Calculated properties

LDA against the same mixture relaxed again gives ScGe2 [Cmcm] (compare: mixture) an E(compound) − E(competing-phase mixture) in DFT-LDA of -51 meV per atom.
revTPSS gives CaPdSi [P21/c] a magnetic moment per atom of 0.00 μB/atom.
r2SCAN+rVV10 gives a ZnIn2GeN4(110) slab [I-42m] a surface energy γ of 1.88 J/m^2.
r²SCAN gives a Ca2AuZn5(041) slab [Cmcm] (remark: perhaps lowered by a distortion) a surface energy γ of 0.92 J/m^2.
HSE gives Ca16ON8F7 [P-1] a mass density of 3.05 g/cm^3 and an E_hull (compound itself excluded from the hull) of 34 meV per atom.
r²SCAN predicts that an ordered GaAs0.25P0.75(311) slab [P-43m] has a surface energy γ of 1.07 J/m^2.
r2SCAN+U+rVV10 gives a spinel MnRh2O4(111) slab (remark: may be polar) a surface energy γ of 1.88 J/m^2.
r²SCAN gives a V5GaC2(121) slab [Immm] a surface energy γ of 2.66 J/m^2.